Calculated properties

| Compound | Space group | Theory | Result |
|---|---|---|---|
| tetragonal PdPt₃ | I4/mmm, #139 | r2SCAN | mean Bader basin volume (Pd) 13.5 Å³; mean Bader basin volume (Pt) 15.7 Å³ |
| monoclinic Ca₃EuV₄O₁₂ | Pm, #6 | r2SCAN+U | spin polarisation of current -49 % |
| monoclinic K₂Cu₂NpTe₄ | C2/m, #12 | r2SCAN+rVV10 | band centre from the valence band top (filled shells, Np 5f) -1.28 eV; electrons per atom (filled shells, Te 5s) 1.7; band centre from the valence band top (filled shells, Te 5s) -11.04 eV; electrons per atom (filled shells, Te 5p) 4.7; band centre from the valence band top (filled shells, Te 5p) -2.62 eV |
| monoclinic La₂CrTaN₅ | P2₁, #4 | r2SCAN | electron mass (at 4° from a) 0.57 m_e; electron mass (along b) 1.1 m_e; electron mass (at 4° from the normal to the ab plane) 1.3 m_e |